Relaxed structures from a DFT study of N2O adsorbed on Rh(111) precovered with 1.9 (MeCp) per nm²

They can include metastable forms and reference structures, such as a clean host or a free molecule. Learned potentials proposed many of the starting structures, and made any amorphous part.

A slab (C18H21N2ORh100), relaxed in rev-vdW-DF2 with the first 50 atoms held:
142
Lattice="13.4753 0 0 -6.7377 11.67 0 0 0 27.5" pbc="T T F"
Rh 0 1.556 6
Rh 2.695 1.556 6
Rh 5.39 1.556 6
Rh 8.085 1.556 6
Rh 10.78 1.556 6
Rh -1.347 3.89 6
Rh 1.348 3.89 6
Rh 4.043 3.89 6
Rh 6.738 3.89 6
Rh 9.433 3.89 6
Rh -2.695 6.224 6
Rh 0 6.224 6
Rh 2.695 6.224 6
Rh 5.39 6.224 6
Rh 8.085 6.224 6
Rh -4.043 8.558 6
Rh -1.347 8.558 6
Rh 1.348 8.558 6
Rh 4.043 8.558 6
Rh 6.738 8.558 6
Rh -5.39 10.892 6
Rh -2.695 10.892 6
Rh 0 10.892 6
Rh 2.695 10.892 6
Rh 5.39 10.892 6
Rh 1.348 0.778 8.2
Rh 4.043 0.778 8.2
Rh 6.738 0.778 8.2
Rh 9.433 0.778 8.2
Rh 12.128 0.778 8.2
Rh 0 3.112 8.2
Rh 2.695 3.112 8.2
Rh 5.39 3.112 8.2
Rh 8.085 3.112 8.2
Rh 10.78 3.112 8.2
Rh -1.347 5.446 8.2
Rh 1.348 5.446 8.2
Rh 4.043 5.446 8.2
Rh 6.738 5.446 8.2
Rh 9.433 5.446 8.2
Rh -2.695 7.78 8.2
Rh 0 7.78 8.2
Rh 2.695 7.78 8.2
Rh 5.39 7.78 8.2
Rh 8.085 7.78 8.2
Rh -4.043 10.114 8.2
Rh -1.347 10.114 8.2
Rh 1.348 10.114 8.2
Rh 4.043 10.114 8.2
Rh 6.738 10.114 8.2
Rh 0.002 -0.001 10.356
Rh 5.394 0 10.371
Rh 10.775 0.004 10.353
Rh -1.35 2.345 10.362
Rh 1.356 2.338 10.355
Rh 4.06 2.337 10.382
Rh 6.726 2.33 10.374
Rh 9.422 2.346 10.383
Rh -0.007 4.67 10.36
Rh 2.696 4.687 10.382
Rh 5.393 4.681 10.375
Rh 8.096 4.659 10.373
Rh 10.778 4.669 10.372
Rh -4.024 6.991 10.378
Rh -1.358 7.007 10.383
Rh 1.351 6.989 10.379
Rh 4.044 7 10.373
Rh 6.733 6.988 10.385
Rh -2.688 9.341 10.36
Rh 0.008 9.343 10.384
Rh 2.697 9.328 10.359
Rh 5.382 9.327 10.363
Rh 8.085 9.327 10.355
Rh -4.03 11.666 10.361
Rh 1.331 11.661 10.381
Rh 0.006 1.548 12.521
Rh 10.78 1.522 12.509
Rh 2.664 1.569 12.508
Rh 8.096 1.566 12.508
Rh 1.335 3.878 12.515
Rh 4.043 3.874 12.507
Rh 6.737 3.891 12.514
Rh 0.014 6.228 12.513
Rh 8.072 6.231 12.507
Rh -1.351 8.545 12.516
Rh -4.047 8.571 12.514
Rh 1.339 8.567 12.512
Rh 6.765 8.58 12.51
Rh -5.4 10.892 12.522
Rh 2.711 10.889 12.511
Rh 5.395 10.904 12.524
Rh -1.337 3.873 12.584
Rh 4.054 8.579 12.59
Rh -2.718 10.89 12.588
Rh 5.388 1.564 12.715
Rh 9.427 3.885 12.715
Rh -2.689 6.241 12.732
Rh 2.678 6.22 12.734
Rh 5.397 6.223 12.713
Rh 0.009 10.879 12.725
C -1.796 4.108 14.627
C 4.088 8.061 14.633
C -2.282 11.168 14.63
C 4.686 0.958 14.699
C 6.102 1.204 14.748
C 10.299 3.577 14.697
C -1.928 5.576 14.704
C 4.735 5.78 14.748
C 5.235 7.128 14.702
C 2.88 7.218 14.709
C -0.946 10.547 14.702
C 9.378 4.679 14.75
C 3.251 5.828 14.793
C -3.319 5.944 14.793
C 0.07 11.566 14.787
H 3.927 1.646 15.077
H 10.085 2.575 15.075
H -1.12 6.214 15.072
H 6.212 7.436 15.078
H 1.924 7.602 15.075
H -0.796 9.528 15.068
H 8.875 0.424 15.184
H 6.557 2.104 15.168
H -0.987 3.598 15.162
H 2.672 3.776 15.195
H 8.371 4.622 15.171
H 5.287 4.932 15.161
H 8.662 7.466 15.199
H 4.129 9.02 15.163
H -3.129 10.722 15.162
H 1.377 4.969 15.439
H -3.133 7.996 15.441
H 1.754 10.375 15.427
C 2.458 4.797 15.549
C 1.361 11.397 15.54
C -3.819 7.144 15.55
H 2.708 4.847 16.626
H -3.902 6.898 16.626
H 1.195 11.587 16.617
O 6.838 7.215 18.142
N 5.794 7.472 18.652
N 4.801 7.719 19.142

A slab (C18H21Rh100), relaxed in rev-vdW-DF2 with the first 50 atoms held:
139
Lattice="13.4753 0 0 -6.7377 11.67 0 0 0 25" pbc="T T F"
Rh 0 1.556 6
Rh 2.695 1.556 6
Rh 5.39 1.556 6
Rh 8.085 1.556 6
Rh 10.78 1.556 6
Rh -1.347 3.89 6
Rh 1.348 3.89 6
Rh 4.043 3.89 6
Rh 6.738 3.89 6
Rh 9.433 3.89 6
Rh -2.695 6.224 6
Rh 0 6.224 6
Rh 2.695 6.224 6
Rh 5.39 6.224 6
Rh 8.085 6.224 6
Rh -4.043 8.558 6
Rh -1.347 8.558 6
Rh 1.348 8.558 6
Rh 4.043 8.558 6
Rh 6.738 8.558 6
Rh -5.39 10.892 6
Rh -2.695 10.892 6
Rh 0 10.892 6
Rh 2.695 10.892 6
Rh 5.39 10.892 6
Rh 1.348 0.778 8.2
Rh 4.043 0.778 8.2
Rh 6.738 0.778 8.2
Rh 9.433 0.778 8.2
Rh 12.128 0.778 8.2
Rh 0 3.112 8.2
Rh 2.695 3.112 8.2
Rh 5.39 3.112 8.2
Rh 8.085 3.112 8.2
Rh 10.78 3.112 8.2
Rh -1.347 5.446 8.2
Rh 1.348 5.446 8.2
Rh 4.043 5.446 8.2
Rh 6.738 5.446 8.2
Rh 9.433 5.446 8.2
Rh -2.695 7.78 8.2
Rh 0 7.78 8.2
Rh 2.695 7.78 8.2
Rh 5.39 7.78 8.2
Rh 8.085 7.78 8.2
Rh -4.043 10.114 8.2
Rh -1.347 10.114 8.2
Rh 1.348 10.114 8.2
Rh 4.043 10.114 8.2
Rh 6.738 10.114 8.2
Rh 5.394 0.012 10.365
Rh 8.089 0.006 10.377
Rh 1.347 2.333 10.354
Rh 4.058 2.327 10.368
Rh 6.741 2.333 10.376
Rh 9.417 2.322 10.384
Rh 12.123 2.338 10.351
Rh -2.699 4.675 10.368
Rh 0 4.688 10.375
Rh 2.704 4.67 10.354
Rh 5.401 4.673 10.37
Rh 8.081 4.665 10.367
Rh -4.036 6.997 10.364
Rh -1.346 7.003 10.376
Rh 1.336 7 10.366
Rh 4.042 7.014 10.376
Rh 6.739 7.012 10.376
Rh -2.682 9.331 10.372
Rh -0.009 9.34 10.377
Rh 2.696 9.324 10.377
Rh 5.391 9.333 10.376
Rh 8.074 9.319 10.385
Rh -4.046 11.663 10.351
Rh 4.047 11.662 10.358
Rh 6.729 11.658 10.364
Rh 10.796 1.548 12.516
Rh 0.002 1.561 12.524
Rh 2.678 1.552 12.52
Rh -1.345 3.855 12.504
Rh 1.358 3.877 12.517
Rh 4.015 3.901 12.509
Rh 9.451 3.904 12.51
Rh 2.687 6.2 12.512
Rh 5.39 6.201 12.51
Rh 8.095 6.224 12.52
Rh -4.052 8.563 12.507
Rh 1.356 8.56 12.504
Rh -5.369 10.914 12.508
Rh -2.711 10.902 12.512
Rh -0.003 10.887 12.503
Rh 2.687 10.905 12.505
Rh 6.746 3.907 12.617
Rh -2.702 6.212 12.624
Rh 5.399 10.908 12.613
Rh 5.366 1.559 12.684
Rh 8.101 1.561 12.734
Rh 0.004 6.198 12.724
Rh -1.353 8.577 12.691
Rh 4.022 8.553 12.684
Rh 6.752 8.564 12.737
C 6.74 3.297 14.645
C 5.373 10.305 14.645
C 7.401 1.024 14.742
C 5.926 1.067 14.718
C 5.53 2.449 14.683
C -2.167 6.535 14.65
C 0.147 7.046 14.736
C -2.002 8.005 14.689
C 6.05 8.035 14.743
C 4.574 8.067 14.714
C -0.598 8.32 14.712
C 4.169 9.448 14.68
C 7.903 2.374 14.757
C -0.798 5.959 14.757
C 6.54 9.39 14.762
H 4.566 2.82 15.039
H -1.186 3.84 15.042
H 3.203 9.812 15.037
H 5.308 0.257 15.11
H 9.557 3.742 15.057
H 1.158 6.97 15.143
H 3.969 7.248 15.107
H -2.779 8.672 15.065
H -0.177 9.247 15.106
H -5.267 10.75 15.069
H 7.952 0.175 15.155
H 6.757 4.237 15.214
H -2.979 6.074 15.227
H 6.605 7.189 15.155
H 5.383 11.248 15.206
H 9.948 2.036 15.386
H 0.489 4.334 15.385
H -4.918 9.039 15.445
C 9.158 2.796 15.468
C -0.56 4.652 15.459
C 7.783 9.819 15.487
H 8.936 2.966 16.539
H -0.825 4.757 16.529
H 7.539 10.014 16.549
